Within PET-MAD-S 1.6 (machine-learned potential), orthorhombic Ga3AlPSb3 (space group Pmm2, no. 25) is found to have a lowest zone-center optical phonon frequency (negative if imaginary) of 56.18 1/cm.
Within HSE06, tetragonal Ga2S2Te (space group I41md, no. 109) (-2% (110) biaxial strain) is found to have an atomic volume of 25.5 Å³/atom.